{"formula": "La3CuO6", "sg": "P2/m", "xc": "PBEsol", "K0 [GPa]": 130}
{"formula": "intermetallic TaNi4Ga", "sg": "F-43m", "xc": "PBEsol", "K0 [GPa]": 225}
{"formula": "NiZn8", "sg": "I4/mmm", "xc": "PBEsol", "K0 [GPa]": 108}
{"formula": "Sn4GeSe5", "sg": "R-3m", "xc": "MACE-MPA-0 (machine-learned potential)", "K0 [GPa]": 50}